Calculated properties

r2SCAN run on CeK2F6 [P-62m, hexagonal] finished: C33 = 125.8 GPa, C44 = 17.63 GPa, Poisson's ratio from the Hill-averaged bulk and shear moduli = 0.307, longitudinal sound speed in the polycrystalline material = 4.482 km/s, transverse elastic wave velocity in the polycrystal = 2.366 km/s, Debye temperature (elastic) = 318.2 K
r2SCAN run on RuTi2Ge2 [P4/mbm, tetragonal] finished: C33 = 219.6 GPa, C44 = 101.5 GPa, Poisson's ratio from the Hill-averaged bulk and shear moduli = 0.271, longitudinal sound speed in the polycrystalline material = 6.279 km/s, transverse elastic wave velocity in the polycrystal = 3.519 km/s, Debye temperature (elastic) = 468.7 K
PBEsol run on Pt2Te [P63/mmc] finished: C33 = 229.2 GPa, C44 = 62.85 GPa, Poisson's ratio from the Hill-averaged bulk and shear moduli = 0.380, longitudinal sound speed in the polycrystalline material = 3.936 km/s, transverse elastic wave velocity in the polycrystal = 1.733 km/s, Debye temperature (elastic) = 217.6 K
r2SCAN run on Ag3Ir2Sc3 [P-62m, hexagonal] finished: C33 = 155.8 GPa, C44 = 47.01 GPa, Poisson's ratio from the Hill-averaged bulk and shear moduli = 0.324, longitudinal sound speed in the polycrystalline material = 4.281 km/s, transverse elastic wave velocity in the polycrystal = 2.186 km/s, Debye temperature (elastic) = 276.4 K